a-In–Ga–Zn–O with cation ratio In:Ga:Zn = 3:1:1, In atom (neighbours O at 2.16, 2.22, 2.29, 2.30 and 2.36 Å; H at 1.80 Å; nearest metal In at 3.29 Å; 1.8 Å from the defect) at interstitial H (charge -1; as H on metal; nearest metals In at 1.8 Å, In at 2.2 Å, In at 2.8 Å, Ga at 3.6 Å and In at 3.6 Å) / HSE06 on r2SCAN geometries (remark: such values missed their lab check, which had only other elements; a learned potential made the glass; the structure isn't a minimum in HSE06; usually not the lowest form at this charge; includes a lasting rearrangement of the glass) / ¹¹⁵In quadrupole coupling C_Q (eQV_zz/h) -338 MHz / EFG tensor asymmetry 0.55
hydroxylated monoclinic HfO2(001), with 7.6 bridging OH per nm², band of the antisymmetric Hf-O stretch of O bonded to three Hf (the highest in wavenumber of 3 such; one mode per cell) at the reacting site before the step O-H* + (O)2HfCl2* → (O)3HfCl* + HCl (earlier: HfCl4 binds at O-H and loses Cl as HCl, then the grafted group loses Cl as HCl to another O-H; one surface proton had also moved), 1.1 nm² cell / rev-vdW-DF2 (remark: not checked against measurements) / infrared intensity I⊥ (per cell, field perpendicular to the surface plane) 69 km/mol
gaseous ethylenediamine, N atom (bonded to 2 H and C; N-C 1.47 Å), isolated molecule / CCSD(T) with a fixed core hole on r2SCAN+rVV10 geometries / N 1s CLS relative to N coordinated to 3 H in an isolated NH3 molecule -0.50 eV
ZB gallium monoarsenide, S replacing As next to a Ga-site vacancy, N↑ − N↓ equivalent to 2 μB at q = 0 and 1 μB at q = -1 / r2SCAN (remark: the spin is unsure; depends on the cell's size) / generalised configuration coordinate offset ΔQ between the 0 and -1 charge states 1.75 amu^½ Å / largest atom displacement on changing charge state, 0/-1 0.08 Å
WC [P-6m2], Rh migration by the vacancy mechanism, on W's site, paired with a vacancy of W, rich limits set by the pure elements or spontaneous vacancies, ignoring other compounds / PBEsol on r2SCAN geometries (remark: the same calculation in r2SCAN missed its lab check; diffusion in real samples may be far faster) / diffusion activation energy at the equilibrium vacancy concentration under W-rich conditions 10.19 eV / diffusion activation energy at the equilibrium vacancy concentration under C-rich conditions 9.70 eV
alpha-Al2O3 [R-3c], Ca on Al's site next to interstitial H, charge +1, spin 1/2, about C1 symmetry, nucleus: Al with 6 O at 1.79 to 2.03 Å, 2.01 Å from the atom with the most spin / r2SCAN on HSE06 geometries / aluminum-27 nuclear quadrupole coupling eQV_zz/h 4.88 MHz / ∫(ρ↑ − ρ↓) dV over the atom's Voronoi cell -0.006 electrons
a single Pt adatom at a B step (with a triangular microfacet) of Hf(0001) / transition-state theory on r2SCAN+rVV10 with PBEsol's prefactor (remark: this method missed its lab check on barriers; the slab's magnetism may be an artefact) / hop frequency per pathway along the bottom of the step at 25 °C 3.9e+07 s⁻¹ / hop frequency per pathway along the bottom of the step at 100 °C 3.1e+08 s⁻¹ / hop frequency per pathway along the bottom of the step at 250 °C 3.4e+09 s⁻¹ / hop frequency per pathway along the bottom of the step at 400 °C 1.3e+10 s⁻¹
otherwise clean InN(10-10), reaction NH3(g) + C2H5* → NH2* + C2H6(g) (exchange with a surface group; the molecule's H atom bonds to the surface group's C atom, and the rest of the molecule stays on the surface) at a surface In atom, a neighbouring N bears H, 1.61 nm² cell / r2SCAN+rVV10 / Bader partial charge of the reacting indium atom at the transition state 1.57 e / Bader partial charge of the reacting carbon atom at the transition state -0.34 e / Bader partial charge of the reacting nitrogen atom at the transition state -1.22 e / Bader partial charge of the reacting hydrogen atom at the transition state 0.34 e
interstitial H near the interface of orthorhombic Hf0.5Zr0.5O2(100) on amorphous SiO2, 6.4 Å into the amorphous SiO2 from interface 1, bonded to 1 O at charge +1, bonded to 1 Si at charge -1 / HISS (remark: one site in one model; its depth differs with its charge; the same calculation in HSE06 missed its lab check) / ε(+1/-1) − E_VBM (orthorhombic Hf0.5Zr0.5O2) 5.04 eV
TiC [Fm-3m], cleavage on the (210) plane, cut between atomic planes 0.97 Å apart, with Ti and C outermost on both sides / r2SCAN+rVV10 on r2SCAN geometries (remark: not checked against measurements) / unrelaxed work of separation (both surfaces combined) 7.35 J m-2 / rigid-block cohesive strength estimated at the separation of maximum traction in r2SCAN 45.8 GPa
diffusion of F interstitials along the Σ3 (112) symmetric tilt boundary with [1-10] tilt axis in CsCl-type RuAl / r2SCAN (remark: not checked against measurements) / migration energy along [1-10] 1.03 eV / migration energy along [11-1] 1.45 eV / lowest-direction migration energy relative to bulk 0.91 eV / migration barrier in the easiest direction minus the bulk's, plus the segregation energy -0.49 eV
gas-phase ligand exchange Ir(hfac)(CO)2 + Zn(C2H5)2 → Ir(C2H5)(CO)2 + Zn(C2H5)(hfac), hfac: hexafluoroacetylacetonate / ωB97X-D3(BJ) / r(Ir–O) of the reacting bond in the first reactant 2.05 Å / BO_Mayer(Ir–O) of the reacting bond in reactant 1 0.88 / q(Ir) (Hirshfeld, reactant 1) 0.10 e / internuclear distance of the reacting Zn–C bond in the second reactant 1.96 Å / MBO of the reacting Zn–C bond in reactant 2 0.97 / Hirshfeld charge on Zn in the second reactant 0.48 e
hydrogenated a-Si containing 10 atomic percent hydrogen (represented by H12Si108), reaction Si-H + HCl → Si-Cl + H2 of one molecule with one Si-H bond, for a typical Si–H bond of 1.5 Å, d(Si–H) = 1.50 Å and d(Si–Si) = 2.38, 2.39, 2.41 Å at the attacked Si, departing H coordinated to 1 Si / transition-state theory on r2SCAN+rVV10 (remark: not checked against measurements; a learned potential made the glass; some cells of the glass have a lower form; no tunnelling or back reaction) / log10 of the number of reactions per bond per second at 400 °C when equilibrated with the gas at 1 bar -3.8 / log10 of the number of reactions per bond per second at 900 °C when equilibrated with the gas at 1 bar 0.4
Si(110) surface with its remaining dangling bonds terminated by H, reaction I* + H* → HI(g) (recombinative desorption) at two top atoms that face each other across a trough (Si-I and Si-H), surface supercell of 1.25 nm² / RPBE//r2SCAN+rVV10 (remark: r2SCAN+rVV10 missed its lab check on barriers; no saddle was found) / Ea 2.57 eV
gas-phase abstraction from Si(OCH3)4 by OH to form Si(OCH2)(OCH3)3 and H2O / ωB97X-D3(BJ) / r(O–H) for the bond formed in the second product 0.96 Å / Mayer bond order of the second product's new oxygen–hydrogen bond 1.00 / O Hirshfeld charge (product 2) -0.33 e
F-43m InSb host with silicon incorporated at 6.25% of the antimony lattice positions (9.0×10²⁰ cm⁻³), periodic doping, neutral charge state, lattice vectors held at pristine r2SCAN+rVV10 values, SOC off / TASK on r2SCAN geometries (remark: the same calculation in HSE06 missed its lab check) / optical band gap widening of the undoped host with the same number of holes in the rigid-band model 0.624 eV / optical effective mass of the undoped host at the same hole concentration in the rigid-band approximation 0.387 mₑ / unscreened ħω_p (undoped host, rigid bands, same hole concentration) 1.79 eV
the aqueous cleavage of the Ge-Si bond of Ge(SiH3)3-SiH3 (a cluster model of SiGe) by NH2O⁻, 3 further explicit waters, etchant at 1 mol/L, direct path with no adduct / ωB97M-V/C-PCM//B3LYP-D4 (remark: this method missed its lab check; the change with temperature is unreliable; rough, as its top isn't a saddle; ωB97M-V's barriers for Ge and SiGe are far above those from measured etch rates) / per-bond log10 TST rate (rate in s⁻¹) for 1 M etchant at T = 80 °C -8.0
the second transition state in the aqueous oxidation of the Ge-Ge bond of Ge(OGeH3)3-GeH3 (a cluster model of germanium under its native oxide) by peracetic acid, 3 further explicit waters, etchant at 1 mol/L, multistep oxidation; at this point: Ge-O forms, Ge-Ge breaks, O-O breaks and 2 H transfers / ωB97M-V/SMD//B3LYP-D4 / Wiberg bond index of the Ge–Ge bond to the leaving group 0.63 / IAO atomic charge at the Ge centre 1.42 e / intrinsic atomic orbital (IAO) charge of the departing germanium 0.27 e
adsorbed NH2 on Ru(0001) with preadsorbed Cl at 5.9 atoms/nm², A = 1.02 nm² / RPBE//rev-vdW-DF2 (remark: the same calculation in rev-vdW-DF2 missed its lab check on clean surfaces) / formation energy relative to NH3(g) and H2(g) 0.06 eV / coverage-induced change in adsorption energy from the clean surface (positive if weaker) 0.24 eV
bare InAs(110), band of the In-O stretch of O bonded to In and Mo (mixed with the skeletal bend at Mo bonded to As, Cl and two O; skeletal bend at In bonded to three As and O; one mode per cell) at the reacting site after the step MoO2Cl2 → MoO2Cl* + Cl*, 1.6 nm² cell / PBEsol (remark: the product may have lower forms) / harmonic wavenumber 322 cm^-1
trigonal Al3Ni2 [P-3m1], Au replacing Al, most favorable crystallographically distinct site, rich conditions limited only by the pure elements or spontaneous vacancies, no other intermetallics or compounds included / RPBE on r2SCAN geometries (remark: not checked against measurements) / defect formation energy of dissolved Au, Ni-rich chemical potentials, bulk Au reference -0.01 eV / defect formation energy of dissolved Au, Al-rich chemical potentials, bulk Au reference 0.98 eV
monoclinic zirconium(IV) oxide [P21/c], C interstitial, total magnetic moment 1 μB for q = -3 and 0 μB for q = -4, metastable configuration at q = -3 / HISS (remark: one charge is never the lowest (negative U); the same atoms are lower as another defect; this method missed its lab check) / E(3−/4−) - E_VBM 4.17 eV / E_CBM - E(3−/4−) 1.97 eV
an extra Mn atom in organosilicate glass (SiCOH) with two methyl groups to three Si, mean over cells' lowest sites / DD-PBE0 on r2SCAN geometries (remark: not checked against measurements; the glass is a bond-switching model) / E(2+/0) - E_VBM 5.51 eV
SiH3Cl adsorbed on Si-terminated PtSi(011) (axes b < a < c) precovered with 6.3 Cl per nm², A = 1.58 nm² / r2SCAN+rVV10//rev-vdW-DF2 (remark: the same calculation in rev-vdW-DF2 missed its lab check on clean surfaces) / ΔE_ads (negative for stable adsorption) -0.28 eV / coverage-induced change in adsorption energy from the clean surface (positive if weaker) 0.07 eV